Simulation summary

Ti5MoC6 (C2/m) by r2SCAN => near-Fermi-level density of states (DOS, window half-width ≈ 0.4 eV) 0.272 states/eV per atom
Ba₂Zn (I4/mcm, No. 140), (101) face, thickness t = 13.7 Å by HSE06 => calculated band gap Eg 0.0 eV